DFT results

At the RPBE level, diffusion of the pair of substitutional Mg and a vacancy on Si sites along the (112)[1-10] symmetric tilt grain boundary in C11b WSi2 (remark: not checked against measurements) shows a point-defect segregation energy from bulk WSi$_{2}$ (negative if exothermic) of -1.94 eV.